SevenNet-l3i5 (machine-learned potential) gives Cs2Tl2I3Cl3 (space group R3m) (+0.5% biaxial strain in the (0001) plane) an energy relative to the unstrained cell of 0.122 meV/atom and a mean in-plane stress, positive in tension of 0.091 GPa. DFT-LDA gives PtZrS₄ (space group P2/m, monoclinic) (biaxially strained by -4.5% in the (100) plane, cell otherwise fixed) an energy relative to the unstrained cell of 46.20 meV/atom and a mean in-plane stress, positive in tension of -9.586 GPa. GGA-PBE gives BiTlCs₂Br₆ (space group Fm3̄m, cubic) ((001)-plane biaxial strain: +0.75%) an energy relative to the unstrained cell of 0.452 meV/atom and a mean in-plane stress, positive in tension of 0.248 GPa. GGA-PBEsol predicts that GeSiO4 (space group Cmmm) (+2% uniaxial strain along [100], other dimensions held) has an energy relative to the unstrained cell of 5.336 meV/atom and a uniaxial stress, positive in tension of 10.27 GPa. EAM (force field) predicts that Al₅Ag₂Ni (space group Pmm2, orthorhombic) ((001)-plane biaxial strain: -1.2%) (remark: doubtful: it relaxed to a cell whose proportions differ from the given one's by over 8%) has an energy relative to the unstrained cell of 2.288 meV/atom and a mean in-plane stress, positive in tension of -1.831 GPa. PBE+D3(BJ) gives BeBrCl (space group Ima2, orthorhombic) (uniaxially strained by -1% along [001]) an energy relative to the unstrained cell of 0.107 meV/atom and a uniaxial stress, positive in tension of -0.099 GPa. SevenNet-l3i5 (machine-learned potential) predicts that AlScO₃ (space group Cm, monoclinic) (uniaxially strained by -3.6% along [001]) has an energy relative to the unstrained cell of 6.335 meV/atom and a uniaxial stress, positive in tension of -4.804 GPa. rigid-ion Morse (force field) predicts that Sn₂GeSiO₈ (space group Cmm2, orthorhombic) (uniaxially strained by -4.5% along [001]) has an energy relative to the unstrained cell of 31.92 meV/atom and a uniaxial stress, positive in tension of -22.63 GPa.